r2SCAN+rVV10 gives trigonal ZrHf2S4Se2 (P3m1) a directional harmonic mean hole mass ⟨1/m_h*⟩⁻¹ of 0.333 m_0. DFT-PBE gives rock-salt BaSe a directional harmonic mean hole mass ⟨1/m_h*⟩⁻¹ of 0.480 m_0. PBE+D3(BJ) gives trigonal MgCdZnO3 (P3m1) (+2% biaxial strain parallel to (11-20)) a directional harmonic mean hole mass ⟨1/m_h*⟩⁻¹ of 1.086 m_0. PBE+D3(BJ) predicts that monoclinic SbTaF8 (C2/m) (remark: doubtful) has a directional harmonic mean hole mass ⟨1/m_h*⟩⁻¹ of 0.732 m_0. rev-vdW-DF2 gives Ge4S2SeTe (Pm) (+2% biaxial strain in the (001) plane, other dimensions held) a directional harmonic mean hole mass ⟨1/m_h*⟩⁻¹ of 0.374 m_0 and an average in-plane stress (tensile positive) of 1.657 GPa. DFT-PBEsol gives orthorhombic Pb2TiSnO6 (Pmm2) (-0.75% biaxial strain parallel to (001)) a directional harmonic mean hole mass ⟨1/m_h*⟩⁻¹ of 0.539 m_0, a strain energy per atom of 1.135 meV atom⁻¹ and an average in-plane stress (tensile positive) of -1.685 GPa. DFT-PBEsol predicts that tetragonal Sr2Mg3As2O2 (I4/mmm) (remark: doubtful) has a directional harmonic mean hole mass ⟨1/m_h*⟩⁻¹ of 0.400 m_0. revPBE predicts that rhombohedral AgCuBr2 (R3m) (+0.75% uniaxial deformation along [0001]) has a directional harmonic mean hole mass ⟨1/m_h*⟩⁻¹ of 0.924 m_0, a strain energy per atom of 0.152 meV atom⁻¹ and a uniaxial stress (+ tensile, − compressive) of 0.226 GPa. DFT-PBEsol gives monoclinic PbGe3SSe3 (Pm) a directional harmonic mean hole mass ⟨1/m_h*⟩⁻¹ of 0.395 m_0. DFT-PBE predicts that orthorhombic NaLiC2 (Imm2) (+3% biaxial strain parallel to (010)) (remark: doubtful) has a directional harmonic mean hole mass ⟨1/m_h*⟩⁻¹ of 2.067 m_0. DFT-PBEsol predicts that Ga5AlN6 (Cm) (+0.8% biaxial strain in the (010) plane) has a directional harmonic mean hole mass ⟨1/m_h*⟩⁻¹ of 0.400 m_0, a strain energy per atom of 1.775 meV atom⁻¹ and an average in-plane stress (tensile positive) of 3.261 GPa. DFT-r2SCAN gives monoclinic W4S5Se3 (Pm) (-0.5% biaxial strain parallel to (001)) a directional harmonic mean hole mass ⟨1/m_h*⟩⁻¹ of 0.690 m_0. DFT-PBE gives rhombohedral La2PbSnO6 (R-3) a directional harmonic mean hole mass ⟨1/m_h*⟩⁻¹ of 1.964 m_0. DFT (LDA) predicts that monoclinic CuScBr4 (C2/m) has a directional harmonic mean hole mass ⟨1/m_h*⟩⁻¹ of 1.105 m_0. DFT-r2SCAN predicts that orthorhombic MnSiN2 (Pna2_1) (+0.5% biaxial strain parallel to (010)) has a directional harmonic mean hole mass ⟨1/m_h*⟩⁻¹ of 1.364 m_0, a maximum spin magnetic moment on a single atom of 4.269 μB, a strain energy per atom of 0.473 meV atom⁻¹ and an average in-plane stress (tensile positive) of 1.641 GPa. mBJ gives rhombohedral ScIn3O6 (R3) (remark: doubtful) a directional harmonic mean hole mass ⟨1/m_h*⟩⁻¹ of 2.453 m_0.